Computed values

Compound, System, Theory, Remark, Si 2p core-level shift relative to the same atom in the defect-free structure [eV]
Si(001) with an overlayer of SiO₂ (model 2), Si atom (bonded to 3 O at 1.60 to 1.77 Å and 1 Si at 2.35 Å; 2.5 Å from the defect's centre; 0.6 Å into the amorphous SiO2 from the interface) at a Si dangling bond (backed by three O) (charge +1; 1.5 Å into the amorphous SiO2 from the interface) in a stack, HSE06 ΔSCF, atoms' shifts narrowly missed their lab check; one small model of the interface; the frozen core made Si's shifts 12% too large in test molecules, 1.33